Computed values

[r2SCAN] tetragonal Tl₂MgGd [P4/mmm]: largest atomic moment = 7.30 μB, magnetisation = 0.00 T, size of the spin polarisation at Fermi level = 0.0 %, lead of parallel spins over the best other order = -49 meV per magnetic atom